Simulation summary

Formula  Symmetry  Case  Functional  Result  experiment
C49 zirconium disilicide  -  -  r2SCAN  crystallographic density Dx 4.87 g cm⁻³; decomposition energy (negative if stable) -4 meV/atom; E_coh per atom 5.67 eV atom⁻¹; density of states at the Fermi energy 0.21 per eV per atom  density = 4880 kg/m³ (orthorhombic)
Zr2Ga  I4/mcm  -  r2SCAN  crystallographic density Dx 6.86 g cm⁻³; decomposition energy (negative if stable) -13 meV/atom; E_coh per atom 5.27 eV atom⁻¹; density of states at the Fermi energy 0.85 per eV per atom  -
Ca2GaPS5  Pnma  no spin  r2SCAN+rVV10  crystallographic density Dx 2.92 g cm⁻³; E_coh per atom 4.23 eV atom⁻¹  -
V2Ti  P6/mmm, hexagonal  -  r2SCAN  crystallographic density Dx 5.62 g cm⁻³; E_coh per atom 4.54 eV atom⁻¹; density of states at the Fermi energy 1.14 per eV per atom  -
CoNiSi4  R-3m  -  r2SCAN  crystallographic density Dx 5.03 g cm⁻³; decomposition energy (negative if stable) -25 meV/atom; E_coh per atom 5.10 eV atom⁻¹; density of states at the Fermi energy 0.17 per eV per atom  -
BiAgCa  P63mc, hexagonal  -  r2SCAN+rVV10  crystallographic density Dx 7.57 g cm⁻³; decomposition energy (negative if stable) -25 meV/atom; E_coh per atom 3.29 eV atom⁻¹  -
ScAsTe  P4/nmm  -  r2SCAN+rVV10  crystallographic density Dx 6.22 g cm⁻³; decomposition energy (negative if stable) 40 meV/atom; E_coh per atom 4.38 eV atom⁻¹; density of states at the Fermi energy 0.31 per eV per atom  -
CuZr3O  Cmcm, orthorhombic  -  r2SCAN  crystallographic density Dx 7.14 g cm⁻³; decomposition energy (negative if stable) 8 meV/atom; E_coh per atom 6.04 eV atom⁻¹; density of states at the Fermi energy 0.74 per eV per atom  -
MoZrN2  Pnma, orthorhombic  -  r2SCAN  crystallographic density Dx 8.11 g cm⁻³; decomposition energy (negative if stable) -34 meV/atom; E_coh per atom 6.51 eV atom⁻¹; density of states at the Fermi energy 0.29 per eV per atom  -
Mn5As4  Cmc21  -  r2SCAN  crystallographic density Dx 6.13 g cm⁻³; decomposition energy (negative if stable) 22 meV/atom; E_coh per atom 3.48 eV atom⁻¹; density of states at the Fermi energy 0.35 per eV per atom  -
Cr5Si  Cmmm, orthorhombic  -  PBEsol  crystallographic density Dx 7.15 g cm⁻³; decomposition energy (negative if stable) 69 meV/atom; density of states at the Fermi energy 0.41 per eV per atom  -
MoCr2Ba3O9  P63/mmc, hexagonal  -  r2SCAN  crystallographic density Dx 6.41 g cm⁻³; decomposition energy (negative if stable) -50 meV/atom; E_coh per atom 5.74 eV atom⁻¹  -
RuAsSe  P21/c, monoclinic  -  r2SCAN  crystallographic density Dx 7.99 g cm⁻³; decomposition energy (negative if stable) 59 meV/atom; E_coh per atom 4.38 eV atom⁻¹  density = 8.11 g/cm³ (arsenopyrite type, 298 K, X-ray density)
RuBiSr2O6  C2/m, monoclinic  -  r2SCAN  crystallographic density Dx 6.75 g cm⁻³; decomposition energy (negative if stable) 35 meV/atom; E_coh per atom 4.95 eV atom⁻¹  -
Ni2O5S  C2/m, monoclinic  -  r2SCAN+U  crystallographic density Dx 3.93 g cm⁻³; decomposition energy (negative if stable) 68 meV/atom  -
PtY2La  Pnma, orthorhombic  spin-restricted  r2SCAN  crystallographic density Dx 7.22 g cm⁻³; E_coh per atom 5.18 eV atom⁻¹; density of states at the Fermi energy 0.93 per eV per atom  -
Ag2MgSiTe4  I-42m  -  r2SCAN+rVV10  crystallographic density Dx 5.25 g cm⁻³; decomposition energy (negative if stable) 30 meV/atom; E_coh per atom 3.17 eV atom⁻¹  -
chalcopyrite lithium indium selenide  I-42d, tetragonal  -  r2SCAN+rVV10  crystallographic density Dx 4.49 g cm⁻³; decomposition energy (negative if stable) -55 meV/atom; E_coh per atom 3.44 eV atom⁻¹  LiInSe2 (orthorhombic, Pna21): density = 4.47 g/cm³
double perovskite tricalcium tungstate  -  -  r2SCAN+U  crystallographic density Dx 5.17 g cm⁻³; decomposition energy (negative if stable) 8 meV/atom  -
Ba2O3H2  R-3m, rhombohedral  -  r2SCAN  crystallographic density Dx 4.57 g cm⁻³; decomposition energy (negative if stable) 47 meV/atom; E_coh per atom 4.59 eV atom⁻¹  -
Al22Mg7O40  Cm, monoclinic  -  r2SCAN  crystallographic density Dx 3.61 g cm⁻³; decomposition energy (negative if stable) 41 meV/atom; E_coh per atom 6.19 eV atom⁻¹  -
AgIr(SO4)2  C2/m  -  r2SCAN+rVV10  crystallographic density Dx 5.59 g cm⁻³; decomposition energy (negative if stable) -4 meV/atom; E_coh per atom 4.42 eV atom⁻¹  -
γ-iron disilicide  -  -  r2SCAN  crystallographic density Dx 4.80 g cm⁻³; decomposition energy (negative if stable) 205 meV/atom; E_coh per atom 4.75 eV atom⁻¹; density of states at the Fermi energy 0.76 per eV per atom  FeSi2 (Cmce): density = 4.74 g/cm³
Sn3Li4O8  R-3m, rhombohedral  -  r2SCAN  crystallographic density Dx 5.00 g cm⁻³; decomposition energy (negative if stable) 56 meV/atom; E_coh per atom 4.55 eV atom⁻¹  -
Mg2BaN2  P-3m1, trigonal  -  r2SCAN+rVV10  crystallographic density Dx 4.56 g cm⁻³; decomposition energy (negative if stable) 57 meV/atom; E_coh per atom 3.89 eV atom⁻¹  -
CsNiCl3-type cesium cadmium bromide  -  -  r2SCAN+U  crystallographic density Dx 4.56 g cm⁻³; decomposition energy (negative if stable) -18 meV/atom  density = 4.77 g/cm³ (hexagonal)
1T-NbTe2  P-3m1  -  r2SCAN+rVV10  crystallographic density Dx 7.05 g cm⁻³; decomposition energy (negative if stable) 33 meV/atom; E_coh per atom 4.40 eV atom⁻¹; density of states at the Fermi energy 0.58 per eV per atom  NbTe2 (hexagonal): density = 7.6 g/cm³ (298 K)
Zr5NiSb3  P63/mcm  -  r2SCAN  crystallographic density Dx 7.86 g cm⁻³; decomposition energy (negative if stable) -38 meV/atom; E_coh per atom 5.32 eV atom⁻¹; density of states at the Fermi energy 0.68 per eV per atom  -
ZnNi9O10  P-1  -  r2SCAN+U  crystallographic density Dx 6.80 g cm⁻³; decomposition energy (negative if stable) 13 meV/atom  -
LaMnSi  P4/nmm  -  r2SCAN  crystallographic density Dx 5.54 g cm⁻³; decomposition energy (negative if stable) -43 meV/atom; E_coh per atom 4.55 eV atom⁻¹  -
SrCo4O8  C2/m  -  r2SCAN+U  crystallographic density Dx 4.68 g cm⁻³; decomposition energy (negative if stable) 29 meV/atom  -
Ta2HfB6  P6/mmm, hexagonal  -  r2SCAN  crystallographic density Dx 11.96 g cm⁻³; decomposition energy (negative if stable) 38 meV/atom; E_coh per atom 7.42 eV atom⁻¹; density of states at the Fermi energy 0.24 per eV per atom  -